DFT results

We ran PBE on orthorhombic ZnSiN2 in Pna21 and found that its hole mass (harmonic mean over directions) is 1.186 m_e. When Ga2Al2SbPAs2 in Ama2 is calculated with r2SCAN, the hole mass (harmonic mean over directions) is 0.201 m_e and the energy relative to the Fmm2 order is 11.85 meV/atom.